Simulation summary

DFT (r2SCAN) gives a Zn atom (bonded to 3 O; to 4 O without the defect; 2.39 Å from the defect) at an O vacancy holding one H (charge +1; as H on metal; the missing O was bonded to 1 In, 1 Ga and 2 Zn; nearest metals Ga at 1.9 Å, Zn at 2.4 Å, Zn at 2.5 Å, In at 2.8 Å and Ga at 3.3 Å) in amorphous InGaZnO4 generated with a cooling rate of 270 K/ps (remark: not checked against measurements; a learned potential made the glass; without the cell's charged background, about 0.2 eV higher per unit of positive charge; with the core hole its sign may differ) an initial-state Zn 1s binding-energy shift (relative to its element's mean in the defect-free film) of 1.03 eV and an initial-state Zn 1s binding-energy shift (relative to the same atom without the defect) of 0.74 eV.